DFT results

Calculations on an O atom (neighbours Ga at 1.81 Å (which has 4 O), Zn at 1.86 Å (3 O), Zn at 2.03 Å (4 O); 3.14 Å from the defect) at an O vacancy (charge 0; the missing O was bonded to 1 In, 1 Ga and 1 Zn; nearest metals In at 1.6 Å, Ga at 1.7 Å, Zn at 2.2 Å, Zn at 3.0 Å and Ga at 3.6 Å) in amorphous InGaZnO4 with HSE06 ΔSCF on r2SCAN geometries (remark: not checked against measurements; a learned potential made the glass) yield an O 1s binding energy relative to the average for oxygen in the defect-free film of -0.26 eV.